Simulation summary

DD-PBE0 on HSE06 geometries predicts that a V_O center in ordered Hf0.5Zr0.5O2 (Pc, No. 7) (polar orthorhombic phase, Hf and Zr in alternate (001) planes, charge +1, spin 1/2, on the O site with 1 Hf and 2 Zr at a mean 2.11 Å, about C1 symmetry, nucleus: Hf with 6 O at 2.03 to 2.18 Å, 3.92 Å from the atom with the most spin) has a net spin on the atom (in its Voronoi cell) of 0.173 electrons.
HSE06-D3(BJ)//r2SCAN+rVV10 predicts that the reaction Mg* + 2 Cl* + PEt3(g) → Mg vacancy + MgCl2(PEt3)(g) at a top Mg atom (originally bonded to 5 Cl) on MgCl2(10-14) surface (periodic surface cell, 1.56 nm² in area) (remark: not checked against measurements) has an overall reaction energy per atom removed of 2.13 eV.
harmonic transition-state theory on RPBE//rev-vdW-DF2 gives BF* + H* → HF* + B* on W(110) (remark: only an estimate, as no saddle converged) a log10 of the forward rate constant in s⁻¹ (200 °C, per site at unit coverages) of -12.7, a log10 of the forward rate constant in s⁻¹ (300 °C, per site at unit coverages) of -8.1, a log10 of the forward rate constant in s⁻¹ (400 °C, per site at unit coverages) of -4.8 and a log10 of the backward rate constant in s⁻¹ (300 °C, per site at unit coverages) of 9.1.
r2SCAN gives RuAl (CsCl prototype), Σ3 (112)[1-10] symmetric tilt grain boundary, Ag on Ru site (solute concentration at the boundary of 1 atom/0.87 nm²) (remark: not checked against measurements; the host has moments that may be an artifact) a Rice-Wang change in the work of separation per solute atom (negative if embrittling) (solute at its most stable site on either fracture surface) of -1.38 eV, a change in the work of separation per area (solute at its most stable site on either fracture surface) of -0.25 J/m² and a free-surface segregation energy from a substitutional site in bulk RuAl (negative if bound) (solute at its most stable site on either fracture surface) of -1.39 eV.